Simulation summary

wurtzite AlN (P63mc), C on N's site next to Zn on Al's site, charge -1, spin 1/2, about C3v symmetry / HSE / net spin magnetization summed over all Al sites: 0.05 electrons / net spin magnetization summed over all C sites: 0.60 electrons / net spin magnetization summed over all N sites: 0.24 electrons / net spin magnetization summed over all Zn sites: 0.11 electrons
sapphire (Al2O3), Zr replacing Al complexed with H at an interstitial site, spin-1 center in the -2 charge state, symmetry close to C3 / DD-PBE0 on HSE06 geometries / net spin magnetization summed over all Al sites: 0.12 electrons / net spin magnetization summed over all H sites: 0.13 electrons / net spin magnetization summed over all O sites: 0.53 electrons / net spin magnetization summed over all Zr sites: 1.22 electrons
HfZrO4 (Pc), Al on Zr's site next to Ti on Hf's site, polar orthorhombic phase, Hf and Zr in alternate (001) planes, charge -2, spin 1/2, about C1 symmetry / HSE / net spin magnetization summed over all Al sites: 0.00 electrons / net spin magnetization summed over all Hf sites: 0.01 electrons / net spin magnetization summed over all O sites: 0.08 electrons / net spin magnetization summed over all Ti sites: 0.90 electrons / net spin magnetization summed over all Zr sites: 0.01 electrons
m-ZrO2, Al replacing Zr complexed with Sc replacing Zr, -1 charge state, S = 1/2, symmetry close to C1 / DD-PBE0 on HSE06 geometries (remark: this charge is never the stable one) / net spin magnetization summed over all Al sites: -0.01 electrons / net spin magnetization summed over all O sites: 1.03 electrons / net spin magnetization summed over all Sc sites: -0.01 electrons / net spin magnetization summed over all Zr sites: -0.01 electrons